* Ti2PbC (space group P63/mmc): DFT (r2SCAN) (remark: not checked against measurements) ρ₀λ product along a (constant mean free path approximation) 9.60 ×10⁻¹⁶ Ω m², ρ₀λ product along c (constant mean free path approximation) 35.2 ×10⁻¹⁶ Ω m², product of bulk resistivity and electron mean free path, averaged over current directions, with constant mean free path 12.7 ×10⁻¹⁶ Ω m²
* Zr5CuSb3 (space group P63/mcm), r2SCAN structure: hybrid DFT (HSE06) ⟨v_F⟩ 4.63 ×10⁵ m/s
* clean, 2×1-reconstructed (001) face of silicon, band of the scissor of BH2 bonded to two Ge (one mode per cell) at the reacting site after the step BH3(g) → BH2* + H* (at the two atoms of one dimer (bare Ge and bare Ge)), 2.4 nm² cell: r²SCAN+rVV10 (remark: the product may have lower forms) harmonic frequency ω 1078 cm⁻¹, harmonic freq. (deuterated, H → D) 814 cm⁻¹
* Σ5 (001) twist grain boundary in rock-salt TiN: DFT (PBEsol) (remark: not checked against measurements) grain boundary energy 2.429 J/m2
* Pd (space group Fm-3m), O at a vacancy trap site, vacancies in equilibrium, under 1 bar each of H2O and H2, if no compound forms: RPBE on rescaled r²SCAN geometries (remark: not checked against measurements; run without spin, though r2SCAN would give the crystal moments) log10 of the equilibrium concentration of dissolved O in atoms per host atom at 100 °C -47.0, log10 of the equilibrium concentration of dissolved O in atoms per host atom at 400 °C -26.5, log10 of the equilibrium concentration of dissolved O in atoms per host atom at 800 °C -16.9
* clean (111) surface of copper, Si atom (in SiH3; bonded to 3 H, and to 3 Cu of the surface; one of 2 alike) of reacted Si2H6 (split into 2 × SiH3 (on Cu)), coverage 1.14 per nm²: RPBE ΔSCF on r²SCAN+rVV10 geometries (remark: not checked against measurements; other products may be lower) E_B(Si 2p3/2) + Φ(adsorbate-free surface) − E_B(Si 2p3/2, Si bonded to 3 H and Si in Si2H6 gas) -2.32 eV
* rutile TiO2 codoped with 4 Al_Ti and 4 Sb_Ti per 8 f.u., lowest arrangement found, stress-free, space group P-421m, the ideal rutile cell's axes a ≤ b: PBEsol on r²SCAN+rVV10 geometries (remark: not checked against measurements) avg. Al Born effective charge (BEC, aa component) 2.99 e, average Born dynamical charge of Al along b 2.99 e, average Born effective charge of Al along the c axis 3.61 e, avg. Sb Born effective charge (BEC, aa component) 4.86 e, average Born dynamical charge of Sb along b 4.86 e, average Born effective charge of Sb along the c axis 4.66 e
* additional aluminum atom in an amorphous SiBCN matrix containing 8% hydrogen, charge +1, mean over cells: DD-PBE0 on r²SCAN geometries (remark: not checked against measurements; the glass is a bond-switching model; the guest binds to a flaw of the glass in some cells; a lower path may be missing) migration barrier over 10 Å from the lowest-energy site 5.10 eV
* SiClF(ads) → SiCl(ads) + F(ads) on Si-terminated NbSi2(10-12): harmonic transition-state theory on rev-vdW-DF2 (remark: this method missed its lab check on barriers; the surface itself rearranges) base-10 logarithm of the forward reaction rate constant in s⁻¹ at 200 °C 7.8, base-10 logarithm of the forward reaction rate constant in s⁻¹ at 300 °C 8.6, base-10 logarithm of the forward reaction rate constant in s⁻¹ at 400 °C 9.1, log10 of the reverse rate constant in s⁻¹ at 300 °C, per site at unit coverages 5.8
* alpha-Al2O3 (space group R-3c), Sc on Al's site, neutral, 1e20 defects/cm³: PBEsol (partly with r²SCAN force constants) + T-matrix and Boltzmann transport (remark: the same calculation in r2SCAN missed its lab check) defect contribution to the mean phonon scattering rate at 2 THz 0.21 ns⁻¹, defect contribution to the mean phonon scattering rate at 3 THz 1.3 ns⁻¹, defect contribution to the mean phonon scattering rate at 4 THz 6.0 ns⁻¹, defect contribution to the mean phonon scattering rate at 6 THz 130 ns⁻¹, defect contribution to the mean phonon scattering rate at 8 THz 91 ns⁻¹, defect contribution to the mean phonon scattering rate at 12 THz 74 ns⁻¹
* monoclinic Ga2O3, P replacing O (PO), charge +2, spin 1/2, on the O site with 3 Ga at a mean 1.91 Å, about C1 symmetry: PBEsol on HSE06 geometries (remark: this charge is never the stable one) total spin population on the Ga atoms 0.10 electrons, total spin population on the O atoms 0.37 electrons, total spin population on the P atoms 0.53 electrons
* the gas-phase reaction SiMe3(NH2) → SiMe3 + NH2: CCSD(T)//PBE0-D3(BJ) (remark: not checked against measurements) DH_298 (bond dissociation enthalpy) 451.4 kJ/mol
* β-Si3N4(0001) with surface densities of 6.0 nm⁻² for NH2 and 6.0 nm⁻² for NH, band of the antisymmetric N-H stretch of weakly hydrogen-bonded NH2 bonded to Si (2 modes per cell) at the reacting site after the step N-H* + Si(nPr)Cl3 → N-Si(nPr)Cl2* + HCl, 1.5 nm² cell: r²SCAN+rVV10 (remark: such values missed their lab check in r2SCAN+rVV10; the product may have lower forms) ν̃_harm of the band's lowest-wavenumber component 3601 cm⁻¹, harmonic vibrational frequency of the band's highest mode 3606 cm⁻¹
* CH2CHCH2O on the (111) surface of rhodium precovered with 5.7 CO species per nm², 1.57 nm² cell: rev-vdW-DF2 shortest interfacial C–Rh bond, adsorbate C to surface Rh 2.20 Å, shortest interfacial O–Rh bond, adsorbate O to surface Rh 2.08 Å, maximum C-H bond length within the adsorbate 1.10 Å, longest C-C bond length in the adsorbate 1.51 Å, C–O bond length in the adsorbate 1.45 Å
* non-crystalline In-Zn oxide of metal composition In:Zn = 1:1, O atom (of a hydroxyl; neighbours Zn at 1.96 Å (which has 5 O), Zn at 2.05 Å (4 O), In at 2.25 Å (5 O); H at 0.976 Å; 0.98 Å from the defect) at interstitial H (charge +1; as a hydroxyl; nearest metals Zn at 2.3 Å, Zn at 2.5 Å, In at 2.7 Å, Zn at 2.7 Å and In at 2.9 Å): DFT (r2SCAN) (remark: not checked against measurements; a learned potential made the glass; includes a lasting rearrangement of the glass; without the cell's charged background, about 0.2 eV higher per unit of positive charge; with the core hole its sign may differ) initial-state chemical shift of the O 1s binding energy from its mean in the defect-free film 1.17 eV, initial-state O 1s core-level binding energy shift relative to the same atom in the defect-free structure 0.89 eV
* amorphous InGaZnO4 of low density (4.75 g/cm³), O atom (bonded to 1 In, 1 Ga and 1 Zn; 3.89 Å from the defect) at interstitial H (charge -1; as a hydroxyl; nearest metals Zn at 2.4 Å, In at 2.7 Å, In at 2.8 Å, Zn at 2.9 Å and In at 2.9 Å): HSE06 on r²SCAN geometries (remark: such values missed their lab check; a learned potential made the glass; metals trap two of the electrons, and in HSE06 such forms are almost never as stable as charge +1; includes a lasting rearrangement of the glass) ¹⁷O NMR quadrupolar coupling parameter C_Q 4.91 MHz
* amorphous In-Ga-Zn-O (In:Ga:Zn = 2:1:1), O atom (neighbours Ga at 1.83 Å (which has 4 O), Zn at 2.01 Å (4 O), In at 2.16 Å (6 O), In at 2.51 Å (6 O); 3.5 Å from the defect) at an O vacancy holding one H (charge -1; as H on metal; the missing O was bonded to 3 In and 1 Zn; nearest metals In at 2.0 Å, In at 2.1 Å, Zn at 2.3 Å, In at 2.5 Å and Zn at 3.3 Å): r²SCAN ΔSCF (remark: not checked against measurements; a learned potential made the glass; it may ionize in a larger cell; metals trap two of the electrons, and in HSE06 such forms are almost never as stable as charge +1; includes a lasting rearrangement of the glass; without the cell's charged background, about 0.2 eV higher per unit of positive charge) core-electron binding energy shift ΔCEBE of O 1s from the O mean in the defect-free film 0.37 eV
* amorphous HfO2 with 6.7 OH per nm², reaction SiH4 → SiH3* + H*, 1.19 nm² cell, gas at 10 Pa: transition-state theory on HSE06-D3(BJ)//r²SCAN+rVV10 (remark: r2SCAN+rVV10 missed its lab check on sticking probabilities; a higher saddle may lie on the way; one patch of a glass that a learned potential made; other bonds change too; the saddle covers only part of the step; with estimated vibrations) lg(k/s⁻¹) for the reaction starting from the adsorbed state, 250 °C 4.2
* amorphous In-Ga-Zn oxide (In:Ga:Zn = 3:1:2), O atom (bonded to 1 In, 1 Ga and 1 Zn at 1.82 to 2.05 Å), defect-free, quenched sample 5: HSE06 on r²SCAN geometries (remark: such values missed their lab check; a learned potential made the glass) ¹⁷O NMR quadrupolar coupling parameter C_Q 5.76 MHz
* interstitial O near the interfaces of the Si(001)/SiO2/HfO2 stack, 0.6 Å into the Si from interface 1, the upper (001) face of Si against SiO2, bonded to 2 Si at charge 0, bonded to 2 Si at charge -2: DFT (r2SCAN) (remark: one site in one model; shallow levels aren't counted) Fermi-level-independent charge state within the band gap of Si 0.00 e
* amorphous In-Ga-Zn-O (In:Ga:Zn = 1:1:4), Zn atom (bonded to 4 O; 3.97 Å from the defect) at interstitial H (charge +1; as a hydroxyl; nearest metals Zn at 2.3 Å, Zn at 2.5 Å, Zn at 2.5 Å, In at 2.6 Å and Ga at 2.7 Å): DFT (r2SCAN) (remark: such values missed their lab check; a learned potential made the glass; the sign means little, as η is near 1) ⁶⁷Zn quadrupolar coupling constant C_Q -14.8 MHz, asymmetry η_Q of the quadrupole coupling tensor 0.93
* copper interstitial in methylated silica glass (SiCOH) with two methyls per three silicon atoms, mean over cells' lowest sites: PBEsol on r²SCAN geometries (remark: not checked against measurements; the glass is a bond-switching model) transition level ε(+1/−1) measured from the VBM 3.70 eV
* gas-phase ion-pair formation e⁻ + SnH2(iPr) → SnH2⁻ + iPr⁺ + e⁻: CCSD(T)//ωB97X-D3(BJ) (remark: not checked against measurements) thermodynamic threshold (T = 0 K) 7.68 eV
* GaAl7N8 (space group Cm), Ru at an interstitial site (Ru_i), an ordered alloy: DFT (r2SCAN) (remark: the spin is unsure; a lower state may be missing) number of unpaired electrons in the +3 charge state 1, number of unpaired electrons in the +2 charge state 0.0, number of unpaired electrons in the +1 charge state 1, number of unpaired electrons in the -1 charge state 1, number of unpaired electrons in the -2 charge state 0.0, Ru local moment for q = +3 (PAW sphere) 0.64 Bohr magnetons
* the gas-phase ion-pair formation e⁻ + Ru(MeCp)(dmpd) → Ru(dmpd)⁺ + MeCp⁻ + e⁻, dmpd: 2,4-dimethylpentadienyl: r²SCAN-D4//ωB97X-D3(BJ) (remark: not checked against measurements) thermodynamic threshold (T = 0 K) 9.20 eV
* ZrNi4P2 (space group P42/mnm), r2SCAN structure: r²SCAN + Boltzmann transport with a constant relaxation time (remark: this method missed its lab check on Hall coefficients for a constant mean free path) ordinary Hall coefficient R_0 at 295 K in a weak field parallel to a (negative for electron-like carriers) 0.988 ×10⁻¹⁰ m³/C, low-field ordinary Hall coefficient R_H at 295 K for B ∥ c 2.57 ×10⁻¹⁰ m³/C, direction-averaged initial slope dρ_H/dB of the ordinary Hall resistivity at 295 K (negative if electron-like) 1.51 ×10⁻¹⁰ m³/C
* gas-phase dissociative electron attachment e⁻ + MoEtCl4 → MoCl4⁻ + C2H5: ωB97M-V//ωB97X-D3(BJ) (remark: not checked against measurements) thermodynamic threshold (T = 0 K) -2.04 eV
* wurtzite ZnO with Ca on 8.33% of the cation sites, (0001) film at +2% biaxial strain, one quasi-random Zn44Ca4O48 cell, single domain: r²SCAN+rVV10 (remark: not checked against measurements) second-order elastic constant C11 195 GPa, second-order elastic constant C12 122 GPa, second-order elastic constant C13 106 GPa, second-order elastic constant C33 153 GPa, second-order elastic constant C44 41 GPa
* amorphous In-Ga-Zn-O (In:Ga:Zn = 10:1:1), O atom (bonded to 2 In and 2 Ga; 2.66 Å from the defect) at interstitial H (charge -1; as a hydroxyl; nearest metals In at 2.6 Å, Ga at 2.6 Å, Ga at 2.8 Å, In at 2.8 Å and In at 3.1 Å): DFT (r2SCAN) (remark: not checked against measurements; a learned potential made the glass; it may ionize in a larger cell; metals trap two of the electrons, and in HSE06 such forms are almost never as stable as charge +1; includes a lasting rearrangement of the glass; without the cell's charged background, about 0.2 eV higher per unit of positive charge; with the core hole its sign may differ) initial-state chemical shift of the O 1s binding energy from its mean in the defect-free film 0.03 eV, initial-state O 1s core-level binding energy shift relative to the same atom in the defect-free structure 0.16 eV
* short-circuited WN(0001)/HfO2(001)/WN(0001) capacitor with a polar Pca2_1 film and N-terminated electrodes, 8 cation planes thick, NiAs-type WN strained to fit the film, abrupt single-domain model, polarization counted from cubic fluorite: TASK on r²SCAN+rVV10 geometries (remark: the same calculation in HSE06 missed its lab check; the electrode is strained by up to 6.7%; an electrode reconstructed) Schottky barrier for electrons Φ_Bn (P away from the contact) 2.47 eV, φ_Bn at the interface where P points from the film into the electrode 5.28 eV, hole SBH at the interface on the tail side of the polarization vector 3.49 eV, hole injection barrier at the electrode to which the polarization points 0.68 eV
* Al atom occupying an Ru site in amorphous Ru72B28, mean over sites: DFT (r2SCAN) (remark: a learned potential made the glass) QTAIM charge of Al 2.16 e, volume enclosed by the zero-flux surfaces around Al 4.6 Å^3, m_Al 0.0 Bohr magnetons, separation of the aluminum atom from its closest neighbor 2.28 Å
* a shorted capacitor of wurtzite AlN (0001) between B-ended TiB2(0001) electrodes, 8 cation planes thick, AlB2-type TiB2 strained to fit the film, abrupt single-domain model: PBEsol on r²SCAN+rVV10 geometries (remark: not checked against measurements) through-thickness electric field in the film (positive along P, negative against it) 6.8 MV/cm